First-principles data

compound; space group; theory; result
GeHSe; Immm; r2SCAN+rVV10; "valence-band density-of-states effective mass 0.64 m_0; valence band effective density of states Nv at 300 K 1.3e+19 cm^-3; ΔE(VB1–VB2) 0.99 eV"
BaH2I; Fmmm; r2SCAN+rVV10; "valence-band density-of-states effective mass 3.6 m_0; valence band effective density of states Nv at 300 K 1.7e+20 cm^-3; ΔE(VB1–VB2) 0.96 eV"
CmSeI; Pmmn; r2SCAN+rVV10; "valence-band density-of-states effective mass 1.3 m_0; valence band effective density of states Nv at 300 K 3.7e+19 cm^-3; valence-band separation Ev1 − Ev2 within the VBM spin channel 0.02 eV"
GeSe; Pmmn; r2SCAN meta-GGA; "valence-band density-of-states effective mass 0.18 m_0; valence band effective density of states Nv at 300 K 1.9e+18 cm^-3; ΔE(VB1–VB2) 0.49 eV"
PaScSe₄; C2/m; r2SCAN+rVV10; "valence-band density-of-states effective mass 1.1 m_0; valence band effective density of states Nv at 300 K 2.7e+19 cm^-3; ΔE(VB1–VB2) 0.69 eV"
MnSb₄SeS₆; C2/m; r2SCAN+rVV10; "valence-band density-of-states effective mass 2.1 m_0; valence band effective density of states Nv at 300 K 7.7e+19 cm^-3; valence-band separation Ev1 − Ev2 within the VBM spin channel 0.01 eV"
HfS₃; P2₁/m; r2SCAN+rVV10; "valence-band density-of-states effective mass 2.1 m_0; valence band effective density of states Nv at 300 K 7.8e+19 cm^-3; ΔE(VB1–VB2) 0.01 eV"
C2H6BiN9OS; P-1; r2SCAN+rVV10; "valence-band density-of-states effective mass 4.4 m_0; valence band effective density of states Nv at 300 K 2.3e+20 cm^-3; ΔE(VB1–VB2) 0.26 eV"
C₄H₁₄I₆N₂Pb; P2₁/c; r2SCAN+rVV10; "valence-band density-of-states effective mass 0.78 m_0; valence band effective density of states Nv at 300 K 1.7e+19 cm^-3; ΔE(VB1–VB2) 0.26 eV"
NiPS₃; C2/m; r2SCAN+rVV10; "valence-band density-of-states effective mass 3.6 m_0; valence band effective density of states Nv at 300 K 1.7e+20 cm^-3; valence-band separation Ev1 − Ev2 within the VBM spin channel 0.00 eV"
PbIBr₂; C2/m; r2SCAN+rVV10; "valence-band density-of-states effective mass 5.6 m_0; valence band effective density of states Nv at 300 K 3.3e+20 cm^-3; ΔE(VB1–VB2) 0.33 eV"
PdHgSe₂; C2/m; r2SCAN+rVV10; "valence-band density-of-states effective mass 1.6 m_0; valence band effective density of states Nv at 300 K 5.3e+19 cm^-3; ΔE(VB1–VB2) 0.37 eV"
C₇H₇CaNO₆; C2/c; r2SCAN+rVV10; "valence-band density-of-states effective mass 11 m_0; valence band effective density of states Nv at 300 K 8.6e+20 cm^-3; ΔE(VB1–VB2) 0.00 eV"
PdFeBr₅; C2/c; r2SCAN+U+rVV10; "valence-band density-of-states effective mass 2.5 m_0; valence band effective density of states Nv at 300 K 9.7e+19 cm^-3; valence-band separation Ev1 − Ev2 within the VBM spin channel 0.01 eV"
TaCuS₃; P2₁/m; r2SCAN+rVV10; "valence-band density-of-states effective mass 3.2 m_0; valence band effective density of states Nv at 300 K 1.4e+20 cm^-3; ΔE(VB1–VB2) 0.02 eV"
Hg₂P₂Se₆; C2/c; r2SCAN+rVV10; "valence-band density-of-states effective mass 2.1 m_0; valence band effective density of states Nv at 300 K 7.6e+19 cm^-3; ΔE(VB1–VB2) 0.00 eV"
Cd(NH3)2B6O10N2H6; Fdd2; r2SCAN+rVV10; "valence-band density-of-states effective mass 3.8 m_0; valence band effective density of states Nv at 300 K 1.8e+20 cm^-3; ΔE(VB1–VB2) 0.00 eV"
NaI·H₂O; Pmma; r2SCAN+rVV10; "valence-band density-of-states effective mass 2.4 m_0; valence band effective density of states Nv at 300 K 9.3e+19 cm^-3; ΔE(VB1–VB2) 0.00 eV"
ZnGeF₄; C2/c; r2SCAN+rVV10; "valence-band density-of-states effective mass 1.8 m_0; valence band effective density of states Nv at 300 K 6.2e+19 cm^-3; ΔE(VB1–VB2) 1.36 eV"
BaSbS₂F; P1̄; r2SCAN+rVV10; "valence-band density-of-states effective mass 5.9 m_0; valence band effective density of states Nv at 300 K 3.6e+20 cm^-3; ΔE(VB1–VB2) 0.00 eV"
TaCoS₄; Pmn2₁; r2SCAN+rVV10; "valence-band density-of-states effective mass 2.1 m_0; valence band effective density of states Nv at 300 K 7.6e+19 cm^-3; ΔE(VB1–VB2) 0.01 eV"
TmBr₂F; Immm; r2SCAN+rVV10; "valence-band density-of-states effective mass 3.5 m_0; valence band effective density of states Nv at 300 K 1.7e+20 cm^-3; ΔE(VB1–VB2) 0.02 eV"
CeCl6F2; P-1; r2SCAN+rVV10; "valence-band density-of-states effective mass 8.2 m_0; valence band effective density of states Nv at 300 K 5.9e+20 cm^-3; ΔE(VB1–VB2) 0.24 eV"
C₁₄H₂₄Ag₂F₄O₄S₄; P1̄; r2SCAN+rVV10; "valence-band density-of-states effective mass 4.4 m_0; valence band effective density of states Nv at 300 K 2.3e+20 cm^-3; ΔE(VB1–VB2) 0.09 eV"
CoCuCl₃; C2/m; r2SCAN+U+rVV10; "valence-band density-of-states effective mass 6.8 m_0; valence band effective density of states Nv at 300 K 4.4e+20 cm^-3; valence-band separation Ev1 − Ev2 within the VBM spin channel 0.00 eV"
TmGdCl₆; C2; r2SCAN+rVV10; "valence-band density-of-states effective mass 1.5 m_0; valence band effective density of states Nv at 300 K 4.8e+19 cm^-3; valence-band separation Ev1 − Ev2 within the VBM spin channel 0.19 eV; splitting between the highest spin-up and highest spin-down valence states 0.13 eV"
NiP₂Se₆; C2; r2SCAN+rVV10; "valence-band density-of-states effective mass 1.3 m_0; valence band effective density of states Nv at 300 K 3.9e+19 cm^-3; ΔE(VB1–VB2) 0.03 eV"
TcAgCl₅; P1̄; r2SCAN+rVV10; "valence-band density-of-states effective mass 4.4 m_0; valence band effective density of states Nv at 300 K 2.3e+20 cm^-3; valence-band separation Ev1 − Ev2 within the VBM spin channel 0.03 eV"
YTlBr₄; C2/m; r2SCAN+rVV10; "valence-band density-of-states effective mass 1.4 m_0; valence band effective density of states Nv at 300 K 4.3e+19 cm^-3; ΔE(VB1–VB2) 0.51 eV"
C14H9Cu2N5S2; P-1; r2SCAN+rVV10; "valence-band density-of-states effective mass 4.3 m_0; valence band effective density of states Nv at 300 K 2.3e+20 cm^-3; ΔE(VB1–VB2) 0.20 eV"
WMgO₄; C2/c; r2SCAN+rVV10; "valence-band density-of-states effective mass 4.9 m_0; valence band effective density of states Nv at 300 K 2.7e+20 cm^-3; ΔE(VB1–VB2) 0.00 eV"
TbBr₂Cl; C2/m; r2SCAN+rVV10; "valence-band density-of-states effective mass 2.5 m_0; valence band effective density of states Nv at 300 K 9.8e+19 cm^-3; ΔE(VB1–VB2) 0.15 eV"